Computed values

TiTcRuSb (space group P4/nmm) | PBEsol | mean linear thermal expansion at 300 K in the full quasi-harmonic approximation by PBEsol: 7.7 10⁻⁶/K | share of the positive part of the expansion at 300 K that modes with a negative Grüneisen parameter cancel, by PBEsol: 0.0 %
Mn2ThB6 (space group Immm, #71) | PBEsol | mean linear thermal expansion at 300 K in the full quasi-harmonic approximation by PBEsol: 5.2 10⁻⁶/K | share of the other modes' expansion at 300 K that stiffening modes cancel, by PBEsol: 0.0 %
Ni2ScLuB8 (space group Amm2, #38) | PBEsol | mean linear thermal expansion at 300 K in the full quasi-harmonic approximation by PBEsol: 7.7 10⁻⁶/K | share of the other modes' expansion at 300 K that stiffening modes cancel, by PBEsol: 0.0 %
BaSmCu2O5 (space group P4/mmm) | PBEsol | mean linear thermal expansion at 300 K in the full quasi-harmonic approximation by PBEsol: 13.5 10⁻⁶/K | share of the positive part of the expansion at 300 K that modes with a negative Grüneisen parameter cancel, by PBEsol: 0.0 %
CaPbSn (space group R3m) | PBEsol | mean linear thermal expansion at 300 K in the full quasi-harmonic approximation by PBEsol: 16.7 10⁻⁶/K | share of the other modes' expansion at 300 K that stiffening modes cancel, by PBEsol: 0.0 % | adiabatic warming under pressure at 300 K by PBEsol: 10.8 K/GPa
NbZrSi (space group I4/mmm, #139) | PBEsol | mean linear thermal expansion at 300 K in the full quasi-harmonic approximation by PBEsol: 6.7 10⁻⁶/K
rock-salt LaP (space group Fm-3m) | PBEsol | mean linear thermal expansion at 300 K in the full quasi-harmonic approximation by PBEsol: 9.1 10⁻⁶/K | share of the other modes' expansion at 300 K that stiffening modes cancel, by PBEsol: 1 %
PdLaGe (space group Imm2, #44) | PBEsol | mean linear thermal expansion at 300 K in the full quasi-harmonic approximation by PBEsol: 28.1 10⁻⁶/K | share of the other modes' expansion at 300 K that stiffening modes cancel, by PBEsol: 0.0 %
NdPrSb2 (space group R-3m, #166) | PBEsol | mean linear thermal expansion at 300 K in the full quasi-harmonic approximation by PBEsol: 10.8 10⁻⁶/K | share of the positive part of the expansion at 300 K that modes with a negative Grüneisen parameter cancel, by PBEsol: 1 %
Ir3Zr3Hf2N (space group P6_3/mcm, #193) | PBEsol | mean linear thermal expansion at 300 K in the full quasi-harmonic approximation by PBEsol: 9.7 10⁻⁶/K | share of the other modes' expansion at 300 K that stiffening modes cancel, by PBEsol: 0.0 %
Ir2LiGe (space group Fm-3m, #225) | PBEsol | mean linear thermal expansion at 300 K in the full quasi-harmonic approximation by PBEsol: 9.1 10⁻⁶/K | share of the positive part of the expansion at 300 K that modes with a negative Grüneisen parameter cancel, by PBEsol: 0.0 %
Th2Ge (space group I4/mcm) | PBEsol, fully quasi-harmonic | mean linear thermal expansion at 300 K in the full quasi-harmonic approximation by PBEsol: 7.8 10⁻⁶/K
PbPr2N (space group P6_3/mmc, #194) | PBEsol, fully quasi-harmonic | mean linear thermal expansion at 300 K in the full quasi-harmonic approximation by PBEsol: 10.5 10⁻⁶/K
OsBaPF (space group P4/nmm, #129) | PBEsol, fully quasi-harmonic | mean linear thermal expansion at 300 K in the full quasi-harmonic approximation by PBEsol: 10.2 10⁻⁶/K
IrTa (space group P4/mmm, #123) | PBEsol, fully quasi-harmonic | mean linear thermal expansion at 300 K in the full quasi-harmonic approximation by PBEsol: 7.3 10⁻⁶/K
Sm3InC (space group Pm-3m) | PBEsol, fully quasi-harmonic | mean linear thermal expansion at 300 K in the full quasi-harmonic approximation by PBEsol: 8.7 10⁻⁶/K
CoLuC2 (space group Amm2, #38) | PBEsol | mean linear thermal expansion at 300 K in the full quasi-harmonic approximation by PBEsol: 7.5 10⁻⁶/K | share of the other modes' expansion at 300 K that stiffening modes cancel, by PBEsol: 0.0 %
ErGa4 (space group Imma) | PBEsol | mean linear thermal expansion at 300 K in the full quasi-harmonic approximation by PBEsol: 20.1 10⁻⁶/K | share of the other modes' expansion at 300 K that stiffening modes cancel, by PBEsol: 0.0 % | mismatch with 21 × 10⁻⁶/K of the mean linear thermal expansion at 300 K by PBEsol: 2.9 10⁻⁶/K
TaPdPt2 (space group P21/m) | PBEsol | mean linear thermal expansion at 300 K in the full quasi-harmonic approximation by PBEsol: 8.1 10⁻⁶/K | share of the other modes' expansion at 300 K that stiffening modes cancel, by PBEsol: 0.0 % | mismatch with 8 × 10⁻⁶/K of the mean linear thermal expansion from 300 to 1000 K by PBEsol: 0.1 10⁻⁶/K
niobium diboride (space group P6_3/mmc, #194) | PBEsol, fully quasi-harmonic | mean linear thermal expansion at 300 K in the full quasi-harmonic approximation by PBEsol: 6.1 10⁻⁶/K; vs measured: NbB2 (P6/mmm): linear thermal expansion coefficient = 8 10⁻⁶/K
Mg2Pd5CdPb2 (space group R3m) | PBEsol | mean linear thermal expansion at 300 K in the full quasi-harmonic approximation by PBEsol: 21.2 10⁻⁶/K | share of the other modes' expansion at 300 K that stiffening modes cancel, by PBEsol: 0.0 %
Si8BAs (space group P1, #1) | PBEsol | mean linear thermal expansion at 300 K in the full quasi-harmonic approximation by PBEsol: 3.0 10⁻⁶/K | share of the other modes' expansion at 300 K that stiffening modes cancel, by PBEsol: 25 % | absolute value of the mean linear thermal expansion at 300 K by PBEsol: 3.0 10⁻⁶/K
Hf3B2N2 (space group R-3m, #166) | PBEsol, fully quasi-harmonic | mean linear thermal expansion at 300 K in the full quasi-harmonic approximation by PBEsol: 6.1 10⁻⁶/K
RuCeC2 (space group Cmcm, #63) | PBEsol, fully quasi-harmonic | mean linear thermal expansion at 300 K in the full quasi-harmonic approximation by PBEsol: 6.5 10⁻⁶/K